Calculated properties

The (11-20) surface of Ti2Au2C (R-3m) (10.6 Å film) was studied in hybrid DFT (HSE06), where its density of states within about 0.2 eV of the Fermi level equals 0.484 states/eV per atom.
Within DFT-PBEsol, the (11-20) surface of CsHSe (R3m) (16.8 Å film) is found to have an electron affinity of 1.7 eV.
Within DFT (r2SCAN), a neutral vacant Cu site (VCu) in MnCuZn6 (P4/mmm) (32-atom cell) is found to have a density of states within about 0.4 eV of the Fermi level of 0.300 states/eV per atom, a spin polarisation near the Fermi level of -27.44 %, a net spin moment of the cell of 14.4 μB and a largest spin moment on one atom of 3.777 μB.
A Fe atom occupying a Mn lattice site (FeMn) in Y2ZnMnO6 (C2/m) (1 in 4) was studied in DFT (r2SCAN), where its substitution energy equals 2.4 eV.
Zr2InN MAX phase was studied in DFT-PBEsol, where its density of states within about 0.4 eV of the Fermi level equals 0.398 states/eV per atom.
Within HISS, an AgGaTe2(010) slab (P21/c) (4.1 Å film) is found to have an ionization potential of 6.2 eV.
A sheet of WMoS3Se (Pmn21) (3 layers) was studied in vdW-DF3-opt1 (remark: doubtful), where its electron affinity equals 5.0 eV.
Within hybrid DFT (HSE06), Mo2BC (Cmcm) (remark: doubtful: it includes the strain energy of another functional's geometry) is found to have a formation energy of -0.3 eV per atom.
A (101) film of Ti5Sb3 (about 7 Å thick) was studied in mBEEF, where its work function equals 4.1 eV.
Within DFT-PBEsol, Pt2AgGa2 (P4/mbm) is found to have a density of states within about 0.2 eV of the Fermi level of 0.214 states/eV per atom, a shear modulus (Hill average) of 56.48 GPa, a Young's modulus (Hill average) of 153.0 GPa, an elastic constant C11 of 233.1 GPa, an elastic constant C12 of 165.7 GPa and an elastic constant C13 of 112.8 GPa.
Within MEAM (force field), V7Co6 (R-3m) is found to have a bulk modulus of 168 GPa.
Within hybrid DFT (HSE06), a (001) film of TaPd2 (about 12 Å thick, with Ag for the outermost Pd) is found to have a density of states within about 0.2 eV of the Fermi level of 0.815 states/eV per atom.
Within DFT (r2SCAN), In4GaAs3Sb2 (Cm) is found to have a volume of 30 Å³ per atom.
Within DFT (r2SCAN), MnFe4Ni15 (P4/mmm) is found to have a formation energy of -0.2 eV per atom.
A Pd atom occupying a Mg lattice site (PdMg) in antifluorite Mg2C (1 in 32) was studied in r2SCAN+D3(BJ), where its net spin moment of the cell equals 2 μB and its largest spin moment on one atom equals 0.411 μB.
a CuZnAs(110) slab (F-43m) (10.1 Å film) was studied in hybrid DFT (HSE06) (remark: doubtful: this k-mesh is coarse for a metal), where its work function equals 4.9 eV.
A Lu atom occupying a vanadium lattice site (Lu_V) in L12 VPd3 (1 in 8) was studied in DFT (r2SCAN), where its density of states within about 0.4 eV of the Fermi level equals 0.799 states/eV per atom, its spin polarisation near the Fermi level equals 54.60 %, its net spin moment of the cell equals 10.4 μB and its largest spin moment on one atom equals 1.813 μB.
Au8ZnAl2 (P-1) was studied in SOGGA, where its density of states within about 0.4 eV of the Fermi level equals 0.249 states/eV per atom.
Within MS0, an Al atom occupying a Zn lattice site (AlZn) (site 2 of 4) in Hg2Zn2S3Te (Pm) (1 in 8) (remark: doubtful: it includes the strain energy of another functional's geometry) is found to have a substitution energy of -0.2 eV.
Within DFT (r2SCAN), PtCu3 (R-3m) is found to have a density of states within about 0.4 eV of the Fermi level of 0.343 states/eV per atom.
Within TM, neutral Ag on the Sn site (AgSn) in ScAgSnS4 (Imma) (28-atom cell) is found to have a theoretical gap between filled and empty levels of 0.000 eV.
a MnIrCoAl(110) slab (F-43m) (6.2 Å film) was studied in hybrid DFT (HSE06) (remark: doubtful: it includes the strain energy of another functional's geometry), where its surface energy equals 2.0 J/m².
an Y3C2(11-20) slab (P-3m1) (7.2 Å film) was studied in DFT (r2SCAN), where its electron affinity equals 2.2 eV.
a Ni7GaAs2(100) slab (I4/mmm) (3.6 Å film) was studied in BEEF-vdW (remark: doubtful: the cells may differ in a second way, such as a distortion that only some of them made, so their differences needn't come from the stated change), where its density of states within about 0.2 eV of the Fermi level equals 0.980 states/eV per atom.
Within hybrid DFT (HSE06), a (10-10) film of ZrAuIn (about 12 Å thick (on the ordered crystal's own axes)) is found to have a theoretical band gap of 0.0 eV.
Within TASK, a Sr8Ag(101) slab (I4/mmm) (8.4 Å film) is found to have a work function of 2.1 eV.
Within r2SCAN+SOC, a SrAg2Zn(11-20) slab (R-3m) (9.1 Å film) is found to have a theoretical band gap of 0.0 eV.
Within BLYP, a MgO(10-10) slab (P63mc) (11.3 Å film) is found to have an ionization potential of 4.7 eV. In experiments on MgO (Fm-3m), the ionisation energy is 9.1 eV (UPS).
A Sb atom occupying a Sn lattice site (SbSn) (next to 3 In, 4 Ni and 2 Rh) in RhNi5In3Sn3 (Pmm2) (1 in 6) was studied in vdW-DF3-opt2, where its density of states within about 0.4 eV of the Fermi level equals 0.531 states/eV per atom.
Within hybrid DFT (HSE06), WAl (P4/nmm) is found to have a theoretical band gap of 0.0 eV.
Within PET-OMat-S (machine-learned potential), an Al atom occupying a Co lattice site (AlCo) in beta-CoGa (1 in 16) is found to have a substitution energy of 1.4 eV.
SnGe2ZnO4 (Pm) was studied in DFT (LDA), where its energy of mixing from Sn3ZnO4 and Ge3ZnO4 in the Pm structure equals 1.205 meV/atom.